Simulation summary

According to HSE06@PBE, Na4Ta3NbO12 (No. 229) has a calculated band gap Eg of 4.0 eV.
At the r2SCAN+rVV10 level, a (11-20)-oriented α-Zr surface (4.8 Å film) shows a calculated band gap Eg of 0.0 eV. As measured, bulk Zr (hexagonal, P63/mmc) has a band gap of 0 eV (a metal, no gap).
At the PBE level, YScAl2N4 (No. 25) shows a calculated band gap Eg of 0.8 eV.
According to LDA, 1T-HfSe2 (No. 164) (remark: doubtful: the gap is so narrow that the bands may be crossed or inverted) has a calculated band gap Eg of 0.0 eV. When HfSe2 (P-3m1) is measured, the band gap is 1.13 eV (n-type).